Computed values

MoO$_2$Br$_2$(a) → MoOBr$_2$(a) + O(a) on Si-terminated Mo$_3$Si(110) predosed to a coverage of 7.4 Cl atoms/nm² (A = 1.35 nm²) was studied in optB88-vdW//rev-vdW-DF2 (remark: the same calculation in rev-vdW-DF2 missed its lab check on clean surfaces' barriers; the layer rearranges into a higher form than its reference, and a lower one may exist; the saddle has no imaginary mode on a rigid slab), where its activation energy from the adsorbed reactant equals 0.86 eV.